Within HSE06 on r2SCAN geometries, an O atom (bonded to 4 Zn; 3.71 Å from the defect) at an O vacancy holding one H (charge +1; as H on metal; the missing O was bonded to 2 Ga and 2 Zn; nearest metals Ga at 1.9 Å, Zn at 2.1 Å, Zn at 2.5 Å, Ga at 3.0 Å and Zn at 3.1 Å) in amorphous mixed oxide of indium, gallium and zinc in the atomic proportions 1:3:6 (remark: such values missed their lab check; a learned potential made the glass) is found to have a nuclear quadrupole coupling constant C_Q of ¹⁷O of 2.40 MHz. An O atom (bonded to 3 In and 1 Zn; 3.85 Å from the defect) at an O vacancy holding one H (charge +1; as H on metal; the missing O was bonded to 1 In and 3 Zn; nearest metals Zn at 1.9 Å, Zn at 2.3 Å, In at 2.6 Å, Zn at 2.9 Å and Ga at 3.2 Å) in a-InGaZnO4 (cooling rate 270 K/ps) was studied in HSE06 on r2SCAN geometries (remark: such values missed their lab check; a learned potential made the glass; includes a lasting rearrangement of the glass), where its nuclear quadrupole coupling constant C_Q of ¹⁷O equals 1.62 MHz.